When a surface Mo atom (bonded to 10 Mo, and to Cl of the adsorbate; 0.1 Å above the adsorbate-free surface's top heavy atom) beside intact adsorbed SiMe3Cl on clean Mo(110) (adsorption density 0.89 nm⁻²) is calculated with PBEsol ΔSCF on r²SCAN+rVV10 geometries (remark: its lab check passed, but had no case like this; at best metastable, as a reacted form is lower), the Mo 3d5/2 core-level binding energy relative to E$_F$ (calibrated against one experimental peak) is 227.77 eV and the Mo 3d5/2 relative binding energy (substrate line set to zero) is -0.13 eV.